Computed values

Calculations on ordered HfSe<sub>1.5</sub>S<sub>1.5</sub> [Pm, No. 6] with r2SCAN+rVV10 yield a calculated minimum direct energy gap of 0.94 eV.